Calculated properties

Task: estimate the r²SCAN result for the (201) facet of monoclinic ordered Ga₀.₅Al₀.₅P [No. 8] (remark: may be polar).
Answer: γ_surf 0.91 J m⁻²

Q: What does r²SCAN give for tetragonal ordered Ga₀.₂Al₀.₈N [No. 119] (temperature: 300, grain: 20)?
A: The r2SCAN BTE lattice thermal conductivity along c at room temperature is 63.61 W m⁻¹ K⁻¹.

Q: What does r²SCAN+U give for monoclinic Bi₂FeTa₃O₁₂ [No. 7]?
A: The mean atomic volume is 12.7 Å^3/atom.

Q: What does GGA-PBEsol give for Y2ScRu2 [C2/c]?
A: The magnetic moment is 0.00 Bohr magnetons per atom.

Task: estimate the HSE result for tetragonal HfZr₂GeO₈ [No. 121].
Answer: calculated smallest direct gap 6.08 eV

Q: What does r²SCAN give for the (0001) facet of trigonal ordered Ge₀.₁Si₀.₉C [No. 156] (remark: may be polar)?
A: The γ_surf is 3.67 J m⁻².

Task: estimate the r²SCAN result for hexagonal BaNb₃S₆ [No. 189].
Answer: bulk modulus B 64 GPa

Task: estimate the r²SCAN result for the (021) surface of BaSc3Te6 [C2/m].
Answer: γ_surf 0.34 J m⁻²